compound  space group  system  method  remark  result
Ga3Pd4La2Si  P-4m2, #115  -  r2SCAN  doubtful  mean density of states in a window of roughly ±0.2 eV centred on EF 0.520 states/eV per atom
AgAl5  Pmma, #51  -  PBEsol  without LO-TO splitting  maximum zone-center phonon frequency (no LO-TO splitting) 327 cm-1
Pt5Cr  Pm, #6  -1.2% uniaxial strain parallel to [010]  HSE06  -  mean density of states in a window of roughly ±0.4 eV centred on EF 0.607 states/eV per atom; largest local magnetic moment (spin contribution) 3.469 μ_B; strain energy 2.490 meV per atom; stress along the uniaxial loading direction (positive for tension) -4.198 GPa
Cd6Ni2Pt  P-3m1  -  MACE-MPA-0 (machine-learned potential)  -  frequency of the lowest Γ-point optical mode (negative values denote imaginary frequencies) 18.31 cm-1